Calculated properties

SiSF₂ [Amm2] was studied in r²SCAN+rVV10, where its E_f equals -2.37 eV/atom.
Within the study of a defect (r²SCAN+rVV10, against HSE06's band edges, with one trapped carrier's self-interaction removed), beryllium replacing aluminum in AlPoAt [Pnma] is found to have a defect formation energy E_f (EF at midgap, most favorable chemical potentials) of 0.21 eV and a peak position of the acceptor luminescence band of 1.32 eV.
Li7BiS2 [I41md] was studied in r²SCAN+rVV10, where its E_f equals -1.11 eV/atom.
Within HSE06 hybrid DFT, Mg₂Al₂O₅ [Pmma] is found to have an E_f of -3.00 eV/atom.
Within r2SCAN meta-GGA, Pa₂C [P3̄m1] is found to have an E_f of -0.20 eV/atom.
Within the study of adsorption in HSE06+D4 (starting from r²SCAN's structures), the (0001) surface of Mo3Au2N2 [P63/mmc] is found to have a CO adsorption energy (HSE06+D4) of -0.43 eV.
The (001) face of Ti₂AlB₆ [C2/m] (slab: large) was studied in BEEF-vdW, on RPBE's structures, where its E_ads(Cl) from BEEF-vdW equals -1.87 eV, its E_ads of OH (BEEF-vdW) equals -1.78 eV and its ΔE_Cl* − ΔE_OH* (BEEF-vdW) equals -0.09 eV.
Within derived from HSE06, and from the study of a defect (r²SCAN, against HSE06's band edges, with one trapped carrier's self-interaction removed), Zn on Ga's site in KNaGa2O4 [P2221] is found to have a depth of the dopant acceptor level from the nearest band edge of 2.18 eV.
Within TDDFT on the F centre (PBE0, in an embedded cluster), K₃Mg₂F₇ [I4/mmm] is found to have a mean F-center absorption energy (TDDFT) of 3.79 eV, a TDDFT transition energy of the lowest F-center sub-band of 3.64 eV and an energy splitting ΔE of the F center's optical absorption band in TDDFT of 0.46 eV.
The (312) face of Th₂PaP₄ [I4̄2d] was studied in r2SCAN meta-GGA, where its specific surface energy equals 1.26 J m-2.
Within r²SCAN+rVV10, CaPbMgTe₃ [P3m1] is found to have a magnetization M of 0.00 Bohr magnetons per atom.
Within r²SCAN+rVV10, NaSr4B3N6 [Im-3m] is found to have a magnetization M of 0.00 Bohr magnetons per atom.